ordoñezite (zinc antimonate)
functional: AMSET (r2SCAN's bands fitted to HSE06's, with spin-orbit coupling)
share of polar phonons in the pure crystal's scattering of electrons at 300 K: 95 %
ratio of the best axis's peak power factor with electrons at 300 K by AMSET to the worst axis's at that doping: 1.2
peak power factor with electrons at 300 K by AMSET along the best axis: 4.1 μW/(cm K²)
conductivity with 10¹⁹ electrons per cm³ at 300 K by AMSET: 254 S/cm
mobility with 10¹⁹ electrons per cm³ at 300 K by AMSET: 159 cm²/(V s)

SnGeTe2 [R3m], temperature: 300, bands: hse06, carriers: electrons, doping: 19
functional: AMSET without the carriers' screening of phonons (r2SCAN's bands fitted to HSE06's, with spin-orbit coupling)
share of polar phonons in the pure crystal's scattering of electrons at 300 K: 83 %
rate at which polar phonons scatter electrons in the pure crystal at 300 K: 18.5 per ps
Seebeck coefficient with 10¹⁹ electrons per cm³ at 300 K by AMSET: -209 μV/K

CuCdAuSiTe4 [Pc]
functional: AMSET without the carriers' screening of phonons (r2SCAN's bands fitted to HSE06's, with spin-orbit coupling)
share of polar phonons in the pure crystal's scattering of electrons at 300 K: 95 %
ratio of the best axis's peak power factor with electrons at 300 K by AMSET to the worst axis's at that doping: 1.2
peak power factor with electrons at 300 K by AMSET along the best axis: 6.1 μW/(cm K²)
conductivity with 10¹⁹ electrons per cm³ at 300 K by AMSET: 664 S/cm
mobility with 10¹⁹ electrons per cm³ at 300 K by AMSET: 414 cm²/(V s)

hexaindium heptasulfide (In6S7) [P2_1/m]
functional: AMSET without the carriers' screening of phonons (r2SCAN's bands fitted to HSE06's, with spin-orbit coupling)
share of polar phonons in the pure crystal's scattering of electrons at 300 K: 99 %
ratio of the best axis's peak power factor with electrons at 300 K by AMSET to the worst axis's at that doping: 2.0
peak power factor with electrons at 300 K by AMSET along the best axis: 4.7 μW/(cm K²)
conductivity with 10¹⁹ electrons per cm³ at 300 K by AMSET: 47 S/cm
mobility with 10¹⁹ electrons per cm³ at 300 K by AMSET: 30 cm²/(V s)

In2Al3Sb5 [C2], temperature: 300, bands: hse06, carriers: electrons, doping: 19
functional: AMSET (r2SCAN's bands fitted to HSE06's, with spin-orbit coupling)
share of polar phonons in the pure crystal's scattering of electrons at 300 K: 76 %
rate at which polar phonons scatter electrons in the pure crystal at 300 K: 6.8 per ps
Seebeck coefficient with 10¹⁹ electrons per cm³ at 300 K by AMSET: -225 μV/K

KGeSb [Pnma]
functional: AMSET without the carriers' screening of phonons (r2SCAN's bands fitted to HSE06's, with spin-orbit coupling)
share of polar phonons in the pure crystal's scattering of electrons at 300 K: 82 %
ratio of the best axis's peak power factor with electrons at 300 K by AMSET to the worst axis's at that doping: 1000
peak power factor with electrons at 300 K by AMSET along the best axis: 92.3 μW/(cm K²)
conductivity with 10¹⁹ electrons per cm³ at 300 K by AMSET: 64 S/cm
mobility with 10¹⁹ electrons per cm³ at 300 K by AMSET: 40 cm²/(V s)

loellingite iron diarsenide
functional: AMSET without the carriers' screening of phonons (r2SCAN's bands fitted to HSE06's, with spin-orbit coupling)
share of polar phonons in the pure crystal's scattering of electrons at 300 K: 90 %
ratio of the best axis's peak power factor with electrons at 300 K by AMSET to the worst axis's at that doping: 4.0
peak power factor with electrons at 300 K by AMSET along the best axis: 35.9 μW/(cm K²)
conductivity with 10¹⁹ electrons per cm³ at 300 K by AMSET: 95 S/cm
mobility with 10¹⁹ electrons per cm³ at 300 K by AMSET: 59 cm²/(V s)

Ge2Si2IBr [P3m1], temperature: 300, bands: hse06, carriers: electrons, doping: 19
functional: AMSET (r2SCAN's bands fitted to HSE06's, with spin-orbit coupling)
share of polar phonons in the pure crystal's scattering of electrons at 300 K: 62 %
rate at which polar phonons scatter electrons in the pure crystal at 300 K: 10.7 per ps
conductivity with 10¹⁹ electrons per cm³ at 300 K by AMSET: 497 S/cm
Seebeck coefficient with 10¹⁹ electrons per cm³ at 300 K by AMSET: -197 μV/K

HgTe6 [C2]
functional: AMSET without the carriers' screening of phonons (r2SCAN's bands fitted to HSE06's, with spin-orbit coupling)
share of polar phonons in the pure crystal's scattering of electrons at 300 K: 87 %
ratio of the best axis's peak power factor with electrons at 300 K by AMSET to the worst axis's at that doping: 3.1
peak power factor with electrons at 300 K by AMSET along the best axis: 29.7 μW/(cm K²)
conductivity with 10¹⁹ electrons per cm³ at 300 K by AMSET: 75 S/cm
mobility with 10¹⁹ electrons per cm³ at 300 K by AMSET: 47 cm²/(V s)

ZnAl2SnAs4 [I-4], temperature: 300, bands: hse06, carriers: electrons, doping: 19
functional: AMSET (r2SCAN's bands fitted to HSE06's, with spin-orbit coupling)
share of polar phonons in the pure crystal's scattering of electrons at 300 K: 87 %
rate at which polar phonons scatter electrons in the pure crystal at 300 K: 8.5 per ps
Seebeck coefficient with 10¹⁹ electrons per cm³ at 300 K by AMSET: -181 μV/K